Zr2N (P42/mnm), (001) surface, 4.9 Å film by LDA (remark: doubtful: it includes the strain energy of another functional's geometry) → E_surf 2.49 J/m2
Hf₂KLaO₆ (I4̄2m), Na_K, 1 out of 4 by r2SCAN → unit-cell edge length a 5.691 angstrom, c-axis length 8.294 angstrom, doped-site bond distance d_avg, averaged over the 20 nearest neighbours 3.128 angstrom, ΔV/V (per-atom volumes) -0.571 %
HfO₈Ti₂Zr (P2), Hf_Ti× (site 1 of 2), 36-atom host supercell, chemical potentials taken from the elemental phases by PET-OMat-S (machine-learned potential) → ΔE_f -1.51 eV
VCoCu (I4mm) by MACE-MPA-0 (machine-learned potential) → ΔE_f -0.01 eV atom⁻¹
CN₂Ti₃ (P3̄m1) by PBEsol → volume 9.5 Å3/atom
ordered Ga₀.₂Al₀.₈P (I4̄m2), (100)-oriented surface, 7.8 Å slab by MACE-MPA-0 (machine-learned potential) → E_surf 0.80 J/m2
R8 Si (R-3) by r2SCAN → unit-cell edge length a 9.421 angstrom, c-axis length 5.664 angstrom, mass per unit volume 2.571 g/cm3, average nearest-neighbor distance 2.352 angstrom, smallest separation between two non-hydrogen atoms 2.344 angstrom [experiment: Si (cubic, Fd-3m): density 2.33 g/cm³ (298 K)]
TiSeTe (P-3m1), neutral Ti vacancy, under +1% of biaxial strain in the (0001) plane (on the ordered crystal's own axes), 24-atom cell by PBE+D3(BJ) → electronic DOS in a window of about ±0.4 eV centered on the Fermi energy 0.621 states/eV per atom